First-principles data

- kesterite-type CZTSe, Pt-for-Sn substitution, 1-in-5 replacement: LDA (remark: doubtful: it includes the strain energy of another functional's geometry) energy of substitution 1.61 eV
- orthorhombic VTiO4 [Pmma], (001) facet, 9.4 Å thin film: r2SCAN+rVV10 (remark: doubtful: it includes the strain energy of another functional's geometry) E_surf 1.75 J m-2